DFT results

With GGA-PBEsol, we obtain for W substituting for Ir at the Σ3 (112)[1-10] symmetric tilt grain boundary in CsCl-type IrAl (one solute atom per 0.88 nm²) (remark: not checked against measurements) a segregation energy from a substitutional site in bulk IrAl (negative if bound) (most stable site) of -0.14 eV.